DFT results

compound	symmetry	system	method	remark	result
Ti3VC2N2	R-3m	-	DFT-PBEsol	-	density of states within about 0.2 eV of the Fermi energy 0.392 states/eV per atom; arithmetic mean of the Voigt and Reuss shear moduli 204.0 GPa; VRH Young's modulus 496.9 GPa; elastic constant C$_{11}$ 556.8 GPa; elastic constant C$_{12}$ 153.8 GPa; elastic constant C$_{13}$ 172.0 GPa
C$_{2}$Co$_{4}$CuFeSc$_{2}$	No. 139	P = 8 GPa	DFT (r2SCAN)	-	density of states within about 0.2 eV of the Fermi energy 0.542 states/eV per atom
AlNi$_{6}$Zr	No. 123	-	rSCAN	-	density of states within about 0.2 eV of the Fermi energy 0.688 states/eV per atom
Au$_{2}$Cd$_{3}$	No. 166	-	DFT (LDA)	-	density of states within about 0.2 eV of the Fermi energy 0.289 states/eV per atom
CaSc2AlO	P4/mmm	-	AM05	-	density of states within about 0.2 eV of the Fermi energy 0.496 states/eV per atom
Co$_{4}$ScTi	No. 216	-	PBEsol+SOC	-	density of states within about 0.2 eV of the Fermi energy 1.123 states/eV per atom
BaPdCuGa	R3m	+3% biaxial strain in the (0001) plane	rev-vdW-DF2	-	density of states within about 0.2 eV of the Fermi energy 0.590 states/eV per atom; average Fermi velocity 5.186 10⁵ m/s; energy relative to the unstrained structure 18.67 meV/atom; average in-plane stress (tensile positive) 3.980 GPa
AlPd$_{2}$Pt	No. 123	-	MS-B86bl	-	density of states within about 0.2 eV of the Fermi energy 0.447 states/eV per atom; average Fermi velocity 7.065 10⁵ m/s
Ag$_{2}$Al	No. 65	-	WC	-	density of states within about 0.2 eV of the Fermi energy 0.257 states/eV per atom
NbNi$_{4}$	No. 87	-	MS2	-	density of states within about 0.2 eV of the Fermi energy 1.171 states/eV per atom
BPPt$_{4}$	No. 123	-	SCAN	-	density of states within about 0.2 eV of the Fermi energy 0.283 states/eV per atom
L12-ordered Au$_{3}$Cu	-	-3% axial strain in the [111] direction	WC	doubtful	density of states within about 0.2 eV of the Fermi energy 0.292 states/eV per atom; average Fermi velocity 8.846 10⁵ m/s; energy relative to the unstrained structure 4.804 meV/atom
rhombohedral trinickel carbide	-	+2% axial strain in the [11$\bar{2}$0] direction	DFT (LDA)	-	density of states within about 0.2 eV of the Fermi energy 0.644 states/eV per atom
A15 GeV$_{3}$	-	under uniaxial strain of +2.4% in the [110] direction, other dimensions fixed	r²SCAN+rVV10	-	density of states within about 0.2 eV of the Fermi energy 1.365 states/eV per atom; energy relative to the unstrained structure 6.001 meV/atom; axial stress under uniaxial loading (tensile positive) 6.343 GPa
Cu$_{3}$In$_{3}$Pd$_{2}$	No. 189	-	DFT-PBEsol	-	density of states within about 0.2 eV of the Fermi energy 0.217 states/eV per atom
GeV$_{5}$	No. 65	-	DFT (LDA)	-	density of states within about 0.2 eV of the Fermi energy 0.909 states/eV per atom
A15 Ta3Au	Pm-3n	-	r²SCAN+rVV10	-	density of states within about 0.2 eV of the Fermi energy 1.387 states/eV per atom
Ag$_{3}$Pt$_{2}$	No. 166	-	hybrid DFT (HSE06)	-	density of states within about 0.2 eV of the Fermi energy 0.312 states/eV per atom
Fe	Fm-3m	at 2.5 GPa	TPSS	doubtful	density of states within about 0.2 eV of the Fermi energy 1.626 states/eV per atom; average Fermi velocity 3.744 10⁵ m/s
AlBaMg	No. 139	-2% axial strain in the [110] direction	DFT (r2SCAN)	-	density of states within about 0.2 eV of the Fermi energy 0.626 states/eV per atom; energy relative to the unstrained structure 1.817 meV/atom; axial stress under uniaxial loading (tensile positive) -0.956 GPa
BaSr	No. 187	-	DFT (LDA)	-	density of states within about 0.2 eV of the Fermi energy 1.364 states/eV per atom; average Fermi velocity 2.550 10⁵ m/s
As$_{2}$GePb	No. 122	at the lattice parameters of CdGeAs$_{2}$	DFT-PBEsol	-	density of states within about 0.2 eV of the Fermi energy 0.469 states/eV per atom
Cu$_{2}$GeNi$_{3}$	No. 65	-	HSEsol	-	density of states within about 0.2 eV of the Fermi energy 0.260 states/eV per atom
CaHfIr	No. 129	-	HSE03+SOC	-	density of states within about 0.2 eV of the Fermi energy 0.944 states/eV per atom